Computed values

crystal & system & theory & remark & result \\
\hline
parallel-stacked bilayer WS2 in AbA AbA registry & in-plane lattice strained +4% along both axes, site letters run upward, cations lowercase and anions uppercase & r²SCAN+rVV10 & not checked against measurements & total energy referenced to the AbA BcB-stacked structure 74.82 meV per unit cell; interlayer spacing d (between the facing atomic planes) 3.730 angstrom \\
R-stacked bilayer MoS2 halfway between the AbA BcB and AbA CaC stackings & in-plane lattice strained -1% along both axes, site letters run upward, cations lowercase and anions uppercase & r²SCAN+rVV10 & not checked against measurements & total energy referenced to the AbA BcB-stacked structure 13.89 meV per unit cell; interlayer spacing d (between the facing atomic planes) 3.231 angstrom \\
R-stacked bilayer MoSe2 halfway between the AbA BcB and AbA CaC stackings & in-plane lattice strained -4% along both axes, site letters run upward, cations lowercase and anions uppercase & optB86b-vdW & not checked against measurements; sensitive to the choice of valence shells & total energy referenced to the AbA BcB-stacked structure 13.60 meV per unit cell; interlayer spacing d (between the facing atomic planes) 3.356 angstrom \\
a bilayer of H-WSTe (Te-W-S from the bottom) on MoSe2 midway between AbA BcB and AbA CaC stacking & sites lettered from the bottom, anions in capitals, strained to a common lattice & r²SCAN+rVV10 & not checked against measurements & total energy referenced to the AbA BcB-stacked structure 9.81 meV per unit cell; interlayer spacing d (between the facing atomic planes) 3.578 angstrom; electrostatic potential jump from the vacuum below to the vacuum above -1331.8 mV \\
two-layer WSe2/MoSSe heterostack (bottom to top: WSe2, then Se-Mo-S, on sites AbA CaC) & stacking written from the bottom layer up, anion sites capitalized, lattice mismatch fully accommodated by strain & RPA@PBEsol on r²SCAN+rVV10 geometries & not checked against measurements; sensitive to the layer spacing, which this method didn't relax & total energy referenced to the AbA BcB-stacked structure 1.48 meV per unit cell \\
a parallel bilayer of H-MoTe2 in AbA AbA stacking & at +2% biaxial strain, sites lettered from the bottom, anions in capitals & r²SCAN+rVV10 & not checked against measurements & total energy referenced to the AbA BcB-stacked structure 90.42 meV per unit cell; interlayer spacing d (between the facing atomic planes) 4.267 angstrom \\
R-stacked bilayer WSe2 halfway between the AbA BcB and AbA CaC stackings & in-plane lattice strained +2% along both axes, site letters run upward, cations lowercase and anions uppercase & DFT-LDA & not checked against measurements & total energy referenced to the AbA BcB-stacked structure 20.49 meV per unit cell; interlayer spacing d (between the facing atomic planes) 3.183 angstrom \\